{"compound": "tetragonal AgInS₂", "method": "phonons at Γ and the response to a field (r2SCAN+rVV10)", "static relative permittivity supplied to AMSET": 9.5, "ħω_po [meV]": 35}
{"compound": "Cu₂ZnSiTe₂S₂", "space_group": "C2", "method": "phonons at Γ and the response to a field (r2SCAN)", "static relative permittivity supplied to AMSET": 11.1, "ħω_po [meV]": 31}
{"compound": "Ga2SiTe", "space_group": "I-42d", "system": "temperature: 300, bands: hse06, carriers: electrons, doping: 19", "method": "phonons at Γ and the response to a field (r2SCAN+rVV10)", "static relative permittivity supplied to AMSET": 14.5, "ħω_po [meV]": 24}
{"compound": "HgZn₂Te₃", "space_group": "Cc", "method": "phonons at Γ and the response to a field (r2SCAN+rVV10)", "static relative permittivity supplied to AMSET": 13.4, "ħω_po [meV]": 16}
{"compound": "ThOTe", "space_group": "P4/nmm", "method": "phonons at Γ and the response to a field (r2SCAN+rVV10)", "static relative permittivity supplied to AMSET": 26.7, "ħω_po [meV]": 36}
{"compound": "Ca₂BiScO₆", "space_group": "P2₁/c", "method": "phonons at Γ and the response to a field (r2SCAN)", "static relative permittivity supplied to AMSET": 22.0, "ħω_po [meV]": 63}
{"compound": "Bi₃SbSe₆", "space_group": "P2₁/m", "method": "phonons at Γ and the response to a field (r2SCAN+rVV10)", "static relative permittivity supplied to AMSET": 54.2, "ħω_po [meV]": 16}
{"compound": "chalcopyrite BeSiP₂", "method": "phonons at Γ and the response to a field (r2SCAN)", "static relative permittivity supplied to AMSET": 9.8, "ħω_po [meV]": 65}
{"compound": "Be2GeSiAs4", "space_group": "I-4", "method": "phonons at Γ and the response to a field (r2SCAN)", "static relative permittivity supplied to AMSET": 11.4, "ħω_po [meV]": 41}
{"compound": "NaGaTe₂", "space_group": "I4/mcm", "method": "phonons at Γ and the response to a field (r2SCAN+rVV10)", "static relative permittivity supplied to AMSET": 16.1, "ħω_po [meV]": 19}
{"compound": "Pb₂Sb₂Te₄S", "space_group": "P-3m1", "method": "phonons at Γ and the response to a field (r2SCAN+rVV10)", "static relative permittivity supplied to AMSET": 166.8, "ħω_po [meV]": 19}
{"compound": "defect chalcopyrite ZnIn₂Se₄", "method": "phonons at Γ and the response to a field (r2SCAN+rVV10)", "static relative permittivity supplied to AMSET": 10.2, "ħω_po [meV]": 25}
{"compound": "Mg3SeS2", "space_group": "Cc", "method": "phonons at Γ and the response to a field (r2SCAN)", "static relative permittivity supplied to AMSET": 6.4, "ħω_po [meV]": 49}
{"compound": "SrAlSiN₃", "space_group": "Cc", "system": "temperature: 600, bands: hse06, carriers: holes, doping: 19", "method": "phonons at Γ and the response to a field (r2SCAN)", "static relative permittivity supplied to AMSET": 11.9, "ħω_po [meV]": 64}
{"compound": "Cu2Al2TeSe3", "space_group": "C2", "method": "phonons at Γ and the response to a field (r2SCAN)", "static relative permittivity supplied to AMSET": 9.3, "ħω_po [meV]": 39}
{"compound": "chalcopyrite LiAlTe₂", "method": "phonons at Γ and the response to a field (r2SCAN+rVV10)", "static relative permittivity supplied to AMSET": 7.6, "ħω_po [meV]": 40}